- MnNbAs (P-62m), (10-10) face, 5.6 Å film: PBEsol (remark: not the ground state) density of states within about 0.2 eV of the Fermi level 0.829 states/eV per atom, spin polarisation near the Fermi level -5.99 %, largest spin moment on one atom 3.075 μB
- Y5GeTe4 (I4/m), (001) surface, 6.0 Å film: HSEsol density of states within about 0.2 eV of the Fermi level 0.431 states/eV per atom
- AlScGe (P4/nmm), v_Al×, 24-atom cell: r2SCAN mean outward shift of the defect site's first shell of neighbours -0.060 Å, largest shift of a host atom 0.131 Å
- γ-Si3N4, Pd_Si (6-fold site), 16.7% Pd: CAM-B3LYP+SOC theoretical widest gap near the Fermi level 5.449 eV, theoretical gap between filled and empty levels 5.449 eV [experiment: undoped Si3N4 (c (cubic), Fd-3m): band gap 4.8 eV]
- Ba3Si2As4 (C2/c), Sb_As (next to 2 Si), 1 in 16: PET-OMat-S (machine-learned potential) substitution energy 0.55 eV
- PtSnSe4 (P-3m1), W_Sn, 1 in 4: optB88-vdW substitution energy 0.06 eV
- BiAsS3 (Pnma), (010) face, 5.7 Å film: HSE06 ionization potential 6.04 eV
- ZnSrOTe (P63mc), (11-20) face, 4.2 Å film: PBEsol theoretical band gap 2.72 eV
- Al5TiRh2Cu4 (I4/mmm): PBEsol volume 13.1 Å³ per atom
- Zn5MgO6 (C2/m), (100) face, 12.8 Å film: r2SCAN+D4 electron affinity 3.52 eV
- Nb2ZrN (P4/nmm): HISS density of states within about 0.2 eV of the Fermi level 0.526 states/eV per atom
- SnPdHf (P63mc), Sc_Hf, 1 in 12: r2SCAN+SOC density of states within about 0.4 eV of the Fermi level 0.187 states/eV per atom
- ordered InSe0.5S0.5 (Pmn21), two-dimensional crystal, 1 layer: HSE06+D3 electron affinity 4.11 eV
- TiTaFeCo (F-43m): r2SCAN density of states within about 0.4 eV of the Fermi level 0.607 states/eV per atom, spin polarisation near the Fermi level 62.43 %, largest spin moment on one atom 1.444 μB
- Al4In3AuBa2 (P-4m2): r2SCAN+D4 density of states within about 0.4 eV of the Fermi level 0.341 states/eV per atom
- TiMgLi2O4 (I-4m2), (100) face, 10.1 Å film: PBEsol ionization potential 5.67 eV